Simulation summary

Na3LiCrSbO6 in C2, No. 5 was studied in r²SCAN+U, where its electron effective mass at 6° from the a axis equals 0.52 mₑ, its me* along b equals 0.53 mₑ and its electron effective mass at 6° from the normal to the ab plane equals 0.62 mₑ. BaSrBiSbO6 in P-1, No. 2 was studied in r2SCAN, where its electron effective mass along an axis tilted 13 degrees from [110] equals 0.38 mₑ and its electron effective mass perpendicular to that direction equals 0.44 mₑ. Within r²SCAN+rVV10, C16H18ClN3O2 in P-1 is found to have an electron effective mass at 2° from the a axis of 17 mₑ. Er2Cu(SO4)2(TeO3)2 in P-1, No. 2 was studied in r2SCAN, where its electron effective mass m* along a direction tilted 15° from the reciprocal axis a* equals 39 mₑ. BiIn3Se6 in P2_1/m, No. 11 was studied in r²SCAN+rVV10, where its me* along b equals 0.27 mₑ, its electron effective mass at 14° from the normal to the ab plane equals 0.30 mₑ and its electron effective mass at 14° from the a axis equals 0.62 mₑ. Ra2LuMoO6 in Immm was studied in r²SCAN+U, where its me* along b equals 0.63 mₑ, its a-axis electron effective mass equals 0.68 mₑ and its electron effective mass along the c axis equals 5.5 mₑ. C3H5N in Pnma, No. 62 was studied in r²SCAN+rVV10, where its electron effective mass along the c axis equals 0.63 mₑ, its a-axis electron effective mass equals 1.2 mₑ and its me* along b equals 1.3 mₑ. Within r²SCAN+U+rVV10, Cr2O2ClF in Pmm2 is found to have a me* along b of 0.78 mₑ, an a-axis electron effective mass of 7.2 mₑ and an electron effective mass along the c axis of 32 mₑ. RbLiCoBr4 in P21/m was studied in r²SCAN+U+rVV10, where its me* along b equals 20 mₑ and its electron effective mass at 6° from the a axis equals 26 mₑ. K2GeBr4 in Fdd2, No. 43 was studied in r²SCAN+rVV10, where its a-axis electron effective mass equals 1.4 mₑ, its me* along b equals 1.8 mₑ and its electron effective mass along the c axis equals 2.7 mₑ. Cs2LiTi3F12 in R-3m, No. 166 was studied in r²SCAN+U, where its electron effective mass in the ab plane equals 18 mₑ. Ca2MnTiO6 in P2_1/c, No. 14 was studied in r²SCAN+U, where its a-axis electron effective mass equals 0.41 mₑ, its me* along b equals 0.44 mₑ and its effective mass of electrons along the ab-plane normal equals 22 mₑ.